Hf2GeSiO8 in C2, no. 5, point defect Ta(Hf) (site 2 of 2), substituted fraction x = 1/4 | PBE0@PBE | computed widest gap in the density of states around E_F: 3.844 eV | computed electronic gap between occupied and empty levels: 3.068 eV | total spin moment per cell: 1 Bohr magnetons | largest local magnetic moment (spin contribution): 0.721 Bohr magnetons
PdNb2S6 in C2/m, no. 12, 2D sheet, 2-layer slab | PBE+D3(BJ) | energy of cleavage: 0.54 J/m²